Crystal & Space group & Method & Remark & Formation enthalpy [eV/atom] \\
\hline
LaGaWO6 & P312 & RPA@r2SCAN & - & -2.63 \\
LiZnSeH & R-3m, #166 & PBEsol+D3(BJ) & doubtful: it includes the strain energy of another functional's geometry & -0.53 \\
ScInPo$_2$ & P-3m1, #164 & SG4 & - & -0.55 \\
Zr$_2$Pt$_3$Pd$_3$ & Pmmm, #47 & r²SCAN & - & -1.00 \\
Tm$_3$PbGe & Pm-3m, #221 & PET-OMat-S (machine-learned potential) & - & -0.34 \\
Mn$_3$GeN$_2$ & P6$_3$/mmc, #194 & r²SCAN & - & -0.37 \\
InAl$_3$N$_3$Sb & P3m1, #156 & RPA@r2SCAN & doubtful: it includes the strain energy of another functional's geometry & -1.02 \\
Ga$_2$SeTe$_2$ & R3m, #160 & rev-vdW-DF2 & - & -0.23 \\
MoRu3Si2 & P4/mmm & HSE & doubtful: it includes the strain energy of another functional's geometry & -0.61 \\
In$_2$ZnN & Cmcm, #63 & r²SCAN & - & 0.22 \\
Pb$_2$SBr$_2$ & R-3m, #166 & RPA@r2SCAN & - & -0.93 \\
AuSi & P63/mmc & r²SCAN & - & 0.21 \\
CdGa$_4$Sb$_4$S & R3m, #160 & GGA-PBEsol & - & -0.21 \\
Co$_5$Pt$_2$ & C2/m, #12 & r²SCAN & doubtful: it includes the strain energy of another functional's geometry & -0.08 \\
BiSe2 & R-3m & LDA & doubtful: it includes the strain energy of another functional's geometry & -0.18 \\
Be$_2$Hg$_3$S$_4$Se & Imm2, #44 & MS-PBEl & doubtful: it includes the strain energy of another functional's geometry & -0.38 \\
Sn$_2$Ge$_5$Se$_3$Te$_4$ & Cm, #8 & GGA-PBEsol & - & -0.16 \\
In2Ge3S3Te3 & R3m & MS1 & doubtful: it includes the strain energy of another functional's geometry & -0.15 \\
Fe$_3$GaN & Cmcm, #63 & MACE-MPA-0 (machine-learned potential) & - & -0.13 \\
Ta$_2$Nb$_4$FeIr & Pm, #6 & HSE & doubtful: it includes the strain energy of another functional's geometry & -0.13 \\
Fe6Sc2N & P4/mmm & PET-OMat-S (machine-learned potential) & - & -0.13 \\
CuPtF6 & P-31c & GGA-PBEsol & - & -1.39 \\
Sr$_2$RuAgZn$_6$ & C2/m, #12 & r2SCAN+SOC & doubtful: it includes the strain energy of another functional's geometry & -0.13 \\
Ag2AlGaO4 & P2/m & r²SCAN & - & -1.80 \\